formula; case; method; remark; effective correlation energy U (charge 0) [eV]
interstitial H near the interface of amorphous Al2O3 on amorphous InGa3Zn2O8; 5.7 Å into the amorphous Al2O3 from interface 2, bonded to 1 O at charge +1, bonded to 2 Al at charge -1; DFT (r2SCAN); "one site in one model; its depth differs with its charge; the same calculation in HSE06 missed its lab check"; -3.19